First-principles data

When rhombohedral Al4C3 in R-3m (-1.5% uniaxial strain along [1-100]) is calculated with hybrid DFT (HSE06), the calculated band gap is 2.0 eV. In the lab, unstrained Al4C3 (R-3m) shows a band gap of 3.0 eV (approximate value).